First-principles data

DD-r2SCAN predicts that the vacancy-Sn pair (v_C–Sn_C) in cubic diamond (carbon) (ground-state structure at each charge state q) has an acceptor level (0/-1) above E_v of 2.43 eV, a d(E_T − E_V)/dp, 0/-1 level of 3 meV/GPa and a d(E_C − E_T)/dp, 0/-1 level of 3 meV/GPa.
r2SCAN+rVV10 predicts that a substitutional Ag impurity at the As site (Ag_As) in monoclinic arsenic selenide [No. 14] (4e Wyckoff site, 3 Se neighbours, mean distance 2.42 Å) has a shortest Ag–Se bond length, q = -2 of 2.58 Å and a magnitude of the Ag displacement from its lattice site for defect charge -2 of 0.14 Å.
rev-vdW-DF2 predicts that PhNH2 on bare Ni(100) (not dissociated, surface concentration 1.04E14 cm-2) (remark: the same calculation in r2SCAN+rVV10 missed its lab check) has an E_ads (negative for stable adsorption) of -2.82 eV.
HSE predicts that the Li-Mn pair (Li_i–Mn_Ga) in gallium nitride (charge 0, spin 5/2, about Cs symmetry, nucleus: Li with 3 N at 1.94 to 1.99 Å, 1 Mn at 2.31 Å and 5 Ga at 2.33 to 2.45 Å, part of the defect, 2.31 Å from the atom with the most spin) has a smallest-magnitude principal value of the ⁷Li hyperfine tensor of 0.03 MHz, an intermediate-magnitude principal value of the ⁷Li hyperfine tensor of 0.14 MHz and a largest-magnitude principal value of the ⁷Li hyperfine tensor of 7.23 MHz.
r2SCAN+rVV10 predicts that a single Pd adatom on monolayer 1T-SnS2 (unreacted with the surface) (remark: this method missed its lab check) has an E_b = E_slab + E_atom − E_slab+atom of 3.59 eV.
r²SCAN gives heavily Ti-doped 4H-SiC (P6_3mc) with 6.25% substitution on the Si sublattice (3.0×10²¹ cm⁻³) (ordered neutral k-site dopants, 4 C neighbors, undoped-host lattice (r2SCAN), site sym. 3m, w/o SOC) (remark: the same calculation in HSE06 missed its lab check; another form is close in energy, and other methods may prefer it; other states lie between the host-like edges) a theoretical energy gap change due to doping, between the band edges of host character of 0.080 eV.
ωB97M-V//ωB97X-D3(BJ) predicts that an intermediate of the gas-phase ligand exchange MoI4 + Zn(C2H5)2 → Mo(C2H5)I3 + Zn(C2H5)I (triplet, with both the old and the new bonds, off the path) (remark: not checked against measurements) has an enthalpy change from the free reactants at 298 K of -35.3 kJ/mol.
HSE predicts that Cr in an interstitial position (Cr_i) in rhombohedral perovskite LAO (in the most stable geometry along its diffusion pathway) (remark: rough, as the host's stress is far from linear; a rival form or path lies close; the supercell may bias an open shell's anisotropy; not checked against measurements) has a min eig(P_ij), elastic dipole tensor, q = +2, E_F − E_VBM = 0 (positive for expansion) of 14.9 eV, a middle eigenvalue of the elastic dipole tensor, charge state +2, E_F at the valence band maximum (positive for lattice expansion) of 18.9 eV and a maximum principal elastic dipole, charge +2, E_F − E_VBM = 0 (positive for expansion) of 35.9 eV.
transition-state theory on HSE06-D3(BJ)//r2SCAN+rVV10 with a ωB97M-V cluster correction predicts that the etch step Br2(g) → Br (on a further Si) + Br (on a further Si), with the surface's Si-Si parted (the first reaction of Br2 near the Si-Si back bond of (*Si)SiF3; once the site has reacted with 2 F2) on F-terminated Si(100)-(2×1) (one F per dimer atom) (1.18 nm² supercell) (remark: r2SCAN+rVV10 missed its lab check on barriers; another bond may react more easily) has a log10 of the reaction rate per free site in s⁻¹ from the gas phase at 1 Torr and 25 °C of -6.8, a log10 of the reaction rate per free site in s⁻¹ from the gas phase at 1 Torr and 250 °C of -3.1, a log10 of the reaction rate per free site in s⁻¹ from the gas phase at 1 Torr and 600 °C of -1.0, a base-10 logarithm of the first-order rate constant in s⁻¹ for reaction of the adsorbed reactant at 25 °C of -0.2, a base-10 logarithm of the first-order rate constant in s⁻¹ for reaction of the adsorbed reactant at 250 °C of 5.0 and a base-10 logarithm of the first-order rate constant in s⁻¹ for reaction of the adsorbed reactant at 600 °C of 7.8.
r²SCAN predicts that hexagonal cadmium selenide [No. 186] (wurtzite, uniaxial tension along [10-10], all other stress components relaxed) (remark: this method missed its lab check) has a theoretical tensile strength, taken at the first true-stress peak of 7.52 GPa and an ideal strength to Young's modulus ratio of 0.178.
G0W0@ωB97X-D3(BJ)//ωB97X-D3(BJ) gives gaseous Mg(allyl)2 (name: bis(allyl)magnesium) a vertical ionization energy from occupied level 1 (counted from the HOMO, degenerate levels as one) of 7.8 eV.
DD-PBE0 on HSE06 geometries gives B on C's site next to Ge on Si's site in 4H-SiC [P63mc] (4H polytype, charge 0, spin 1/2, on the hexagonal site of Si and the quasi-cubic site of C, about C1 symmetry, nucleus: Si with 3 C at 1.87 to 1.90 Å and 1 B at 1.98 Å, 1.98 Å from the atom with the most spin) an atomic spin population (Voronoi partitioning) of 0.082 electrons.
r2SCAN with half a core hole gives an O atom (of a hydroxyl; neighbours Ga at 1.86 Å (which has 4 O), Zn at 2.02 Å (5 O); H at 0.969 Å; 0.97 Å from the defect) at interstitial H (charge +1; as a hydroxyl; nearest metals Ga at 2.3 Å, Zn at 2.5 Å, Ga at 2.5 Å, Ga at 2.5 Å and Zn at 2.8 Å) in a-In–Ga–Zn–O with cation ratio In:Ga:Zn = 1:4:1 (1 eV broadening, energies calibrated against the measured ZnO peak) (remark: not checked against measurements; a learned potential made the glass) a maximum cross-section σ_max of the 1st of 3 O K-edge absorption peaks of 1.44 Mb, a cross section at the 2nd of 3 maxima in the O K-edge NEXAFS of 1.03 Mb and a σ_peak (O K-edge XAS, peak 3 of 3) of 0.92 Mb.
PBEsol ΔSCF on r2SCAN+rVV10 geometries predicts that an F atom (in F5W; bonded to W; F-W 1.87 Å) of the adsorbed product of the step WF6 → WF5* + F* on bare Pt(111) (coverage 0.94 per nm²) (remark: not checked against measurements; the program warned about the relaxation's electronic state; the product may have lower forms; a charge-transfer final state, so the main line may lie higher) has a F 1s BE shift (after adding the work function of the surface without adsorbates, reference: F attached to W in WF6 vapor) of -3.89 eV.
rev-vdW-DF2 gives a single Pd-for-Al substitution 2.2 Å under the mixed Al–Rh termination of RhAl(110) a signed vertical distance of Pd above the clean slab's top atoms of -2.18 Å, an off-center displacement of Pd of 0.00 Å, a Pd–Rh NN distance of 2.60 Å, a Pd–Al NN distance of 2.94 Å, a Bader net atomic charge Q(Pd) of -0.31 e and a maximum displacement of the host atoms of 0.12 Å.
HSE predicts that the N-Fe pair (N_O–Fe_Ga) in β-gallium(III) oxide [No. 12] (charge +1, spin 5/2, on the Ga site with 6 O at a mean 2.00 Å and the O site with 3 Ga at a mean 1.87 Å, about Cs symmetry, nucleus: Ga with 6 O at 1.93 to 2.07 Å, 3.07 Å from the atom with the most spin, mean of 2 alike) (remark: the isotropic part lacks core polarization) has an isotropic hf interaction constant a of ⁶⁹Ga of 3.55 MHz and a dipolar hyperfine coupling T(⁶⁹Ga) (A∥ = A_iso + 2T) of 0.71 MHz.